DFT results

AlAs (space group #216) (sheared along [100] on (001), cell otherwise free to relax) was studied in HSE06 on r²SCAN geometries (remark: on a coarse k-mesh that may miss the band edges), where its bandgap at the r2SCAN peak stress equals 0.00 eV.